Crystal	Case	Method	Remark	ΔE_bulk of the parent phase relative to the m-phase (P21/c) [meV per cation]
unsupported 16-cation-layer (011) slab cleaved from ferroelectric o-HfO2 (Pca21)	polar along c, both faces bare and identified by their as-cleaved polarity	PBEsol on r²SCAN+rVV10 geometries	not checked against measurements	60.0